At the PBEsol on HSE06 geometries level, Se_O in α-aluminium oxide (R3̄c) (charge +1, spin 1/2, about C2 symmetry, nucleus: O with 4 Al at 1.89 to 2.05 Å, 2.72 Å from the atom with the most spin, mean of 2 alike) (remark: this charge is never the stable one) shows an isotropic ¹⁷O HFCC of -26.6 MHz, an anisotropic ¹⁷O hyperfine coupling constant b (A∥ = a + 2b) of -13.5 MHz, an e²qQ/h for ¹⁷O of 1.92 MHz and an integrated spin magnetization in the atom's Voronoi volume of 0.088 electrons. At the HSE06 hybrid DFT level, S_O–S_O in zincite (zinc(II) oxide) (charge +1, spin 1/2, about Cs symmetry, nucleus: O with 4 Zn at 1.93 to 1.99 Å, 3.36 Å from the atom with the most spin, mean of 4 alike) (remark: this charge is never the stable one) shows an isotropic ¹⁷O HFCC of -1.02 MHz, an anisotropic ¹⁷O hyperfine coupling constant b (A∥ = a + 2b) of -2.07 MHz, an e²qQ/h for ¹⁷O of -0.65 MHz, an EFG asymmetry parameter η of 0.54, an integrated spin magnetization in the atom's Voronoi volume of 0.010 electrons and a p-orbital spin population in the atom's PAW sphere of 0.010 electrons.